crystal	case	theory	remark	d(Ge_attacked–Ge_leaving) [Å]	r(Ge_attacked–S_molecule) [Å]	S–H distance (S from the molecule, H the transferred atom) [Å]	distance between the leaving Ge and the transferred H [Å]
glassy GeSe	reaction Ge-Ge + H2S → Ge-SH + H-Ge of one molecule with one Ge-Ge bond, FS, typical 2.72 Å Ge–Ge bond with attacked Ge (2 Se, 1 Ge) and leaving Ge (2 Se, 2 Ge, angles to the bond 114°, 115°, 127°)	r2SCAN+rVV10	a learned potential made the glass; other bonds change too	3.32	2.53	2.41	1.54